r2SCAN meta-GGA gives a (1 0 0)-oriented surface of CuNi<sub>6</sub>Cr (space group P4/mmm) a surface formation energy of 2.45 J/m2.

As measured, BeO (P63mc) has a band gap of 10.6 eV. HSE06 hybrid DFT gives wurtzite BeO (space group P63mc) a calculated minimum direct band gap of 9.58 eV.

r2SCAN meta-GGA predicts that a (1 1 0)-oriented surface of B2 MgLa (space group Pm-3m) has a surface formation energy of 0.83 J/m2.

r2SCAN meta-GGA gives Ti3SiO (space group Cmcm) a cell volume per atom of 13.0 Å³ per atom.

r2SCAN+rVV10 gives GaAl<sub>7</sub>Si<sub>16</sub>O<sub>48</sub> (space group P1) a mass per unit volume of 2.83 g/cc, an E<sub>compound</sub> − E<sub>competing</sub> phases of 88 meV per atom and an atomisation energy per atom of 6.23 eV/atom.

HSE06 hybrid DFT predicts that double perovskite ZrMgLa<sub>2</sub>O<sub>6</sub> has a calculated minimum direct band gap of 5.98 eV, a mass per unit volume of 6.16 g/cc and an E<sub>compound</sub> − E<sub>competing</sub> phases of 17 meV per atom.

HSE06 hybrid DFT gives W<sub>2</sub>CuErO<sub>8</sub> (space group P-1) a mass per unit volume of 7.84 g/cc and an E<sub>compound</sub> − E<sub>competing</sub> phases of 47 meV per atom.

r2SCAN+rVV10 predicts that SbTe3 (space group P4/mmm) has a modulus of elasticity in shear of 11 GPa and an E of 30 GPa.

r2SCAN meta-GGA gives the (0001) surface of Ca5Bi3O (space group P63/mcm) a surface formation energy of 0.48 J/m2.

DD-r2SCANH with spin-orbit coupling predicts that Bi<sub>2</sub>YO<sub>4</sub>Br (space group P4/mmm) has a lowest direct band-to-band transition energy minus band gap in DD-r2SCANH of 0.56 eV.

BEEF-vdW, on RPBE's structures predicts that a (0 0 1)-oriented surface of IrCo<sub>2</sub> (space group Cmcm) (slab: large) has a ΔE<sub>ads</sub> of H* (DFT, BEEF-vdW) of -0.34 eV.

r2SCAN meta-GGA gives Au<sub>3</sub>Mg<sub>2</sub>Ba (space group Cmcm) a cell volume per atom of 24.0 Å³ per atom.

r2SCAN meta-GGA predicts that IrBe (space group Pm-3m) has a magnetization M of 0.00 μB per atom.

In the lab, USb (Pm-3m) shows a bulk modulus of 84 GPa (8-coordinate, high-pressure phase). r2SCAN meta-GGA predicts that USb (space group Pm-3m) has a bulk modulus B of 82 GPa.

r2SCAN meta-GGA predicts that pyrochlore Ru<sub>2</sub>Gd<sub>2</sub>O<sub>7</sub> has a heat of formation of -2.40 eV/atom.

r2SCAN meta-GGA gives a (1 0 3)-oriented surface of Zn<sub>2</sub>V (space group I4/mmm) a surface formation energy of 1.60 J/m2.